Calculated properties

We ran HSEsol on the (11-20) facet of SnSi5 (tin silicide) (No. 156) (hydrogen-terminated film, 7.9 Å thick) and found that its computed band gap is 1.7 eV.

We ran PBEsol on the (001) surface of NiO (Fm-3m) (10.2 Å film) (remark: doubtful) and found that its density of states within about 0.2 eV of the Fermi level is 1.050 states/eV per atom.

We ran SevenNet-0 (machine-learned potential) on In3NAsSb (P3m1) (remark: without LO-TO splitting) and found that its highest zone-center phonon is 440 cm⁻¹.

When a neutral Ge vacancy (site 1 of 3) in Ge3Si11 (Cm) (56-atom cell, Ge-rich) is calculated with r2SCAN, the formation energy is 3.8 eV.

We ran LDA on the (010) facet of TiO2 (titanium oxide) (No. 62) (9.2 Å thick film) and found that its electron affinity is 4.6 eV. As measured, TiO2 (rutile, P42/mnm) has an electron affinity of 4 eV (single crystal, vacuum-reduced n-type, derived using Au work function 4.9 eV, Au Schottky barrier height).

We ran MACE-MPA-0 (machine-learned potential) on Y3LuO6 (yttrium lutetium oxide) (No. 8) and found that its elastic Debye temperature is 357.5 K.

We ran PBEsol on the (010) surface of fergusonite LaNbO4 (C2/c) (11.4 Å film) and found that its mean distance to the nearest neighbour is 1.949 Å, its distance between the film's outermost nuclei is 10.47 Å and its shortest distance between two atoms is 1.825 Å.

When the (010) surface of HfPtSi2 (Pmc21) (6.8 Å film) is calculated with LDA, the work function is 3.1 eV.

We ran r2SCAN+rVV10 on Co2TiSnO6 (cobalt titanium tin oxide) (No. 146) (remark: doubtful: it includes the strain energy of another functional's geometry) and found that its formation energy is -2.0 eV per atom.

When WN (P-3m1) is calculated with PBE, the density of states within about 0.4 eV of the Fermi level is 0.416 states/eV per atom.

When a neutral Pd vacancy in Cs2PdCl4 (P4/mmm) (28-atom cell) is calculated with PBEsol, the mean outward shift of the defect site's first shell of neighbours is 0.329 Å and the largest shift of a host atom is 0.329 Å.

When InGaP2 (Cm) is calculated with PBE, the density is 4.359 g/cm³, the mean distance to the nearest neighbour is 2.431 Å, the lattice constant a is 6.999 Å, the lattice constant b is 12.13 Å, the lattice constant c is 6.638 Å and the β of the conventional cell is 90.01 °.

When ordered Si2.5Ge1.5C (No. 119) is calculated with r2SCAN, the density of states within about 0.2 eV of the Fermi level is 0.098 states/eV per atom.

We ran SCAN on a (110)-oriented intermetallic ZrCoBi surface (No. 216) (4.4 Å thick film) and found that its electron affinity is 3.7 eV.

When intermetallic Ta4Co8AlAg3 (No. 139) is calculated with PET-OMat-S (machine-learned potential), the formation energy is 0.0 eV per atom.

We ran PBEsol on a (101)-oriented α-Pt2Si surface (13.1 Å thick film) and found that its work function is 5.0 eV. Experiment gives Pt2Si (I4/mmm) a work function of 5.6 eV (approximate mid-value of reported values).